Calculated properties

amorphous InGaZnO4 of low density (5.24 g/cm³), Zn atom (bonded to 3 O and 1 H; to 4 O without the defect; 1.76 Å from the defect) at an O vacancy holding one H (charge -1; as H on metal; the missing O was bonded to 1 In, 1 Ga and 1 Zn; nearest metals Ga at 1.8 Å, Zn at 2.1 Å, In at 2.3 Å, Zn at 2.9 Å and Zn at 3.2 Å)
functional: r²SCAN
remark: not checked against measurements; a learned potential made the glass; it may ionize in a larger cell; metals trap two of the electrons, and in HSE06 such forms are almost never as stable as charge +1; without the cell's charged background, about 0.2 eV higher per unit of positive charge; with the core hole its sign may differ
initial-state Zn 1s core-level binding energy shift relative to the Zn average in the defect-free film: 0.48 eV
initial-state Zn 1s core-level binding energy shift relative to the same atom in the defect-free structure: 0.79 eV

elementary step SiHCH3* → CH3* + SiH* on Ni-terminated δ-phase Ni2Si(100) (b < a < c setting)
functional: rev-vdW-DF2
remark: this method missed its lab check
barrier height from the adsorbed reactant to the transition state: 0.96 eV

B-doped wurtzite GaN with B on 8.33% of cation sites, (0001)-oriented film at +1% biaxial strain, single Ga44B4N48 special quasirandom structure
functional: DFT-LDA
remark: not checked against measurements
c-axis longitudinal speed of sound under open-circuit conditions: 8.21 km s⁻¹

α-Si3N4 (P31c), interstitial Pd
functional: r²SCAN
distance between Pd and its nearest neighbor N in the +1 charge state: 2.23 angstrom
distance between Pd and its nearest neighbor N in the 0 charge state: 2.31 angstrom
distance between Pd and its nearest neighbor Si in the -2 charge state: 2.35 angstrom
distance between Pd and its nearest neighbor Si in the -4 charge state: 2.34 angstrom